First-principles data

monoclinic SnGeBi4Te8 (C2/m, #12), ultrathin sheet, 1L by HSE06@PBE -> ionization potential 5.08 eV
Ba2SnO4 (I4/mmm), (001) surface, 6.7 Å film by HSE06@PBE -> ionization potential 4.83 eV
(11-20)-oriented trigonal ordered Ga0.5Al0.5P surface (P3m1, #156), d_slab = 3.9 Å by LAK -> ionization potential 6.19 eV
(11-20)-oriented trigonal CdHgSSe surface (P3m1, #156), d_slab = 6.3 Å by DFT (LDA) -> ionization potential 5.93 eV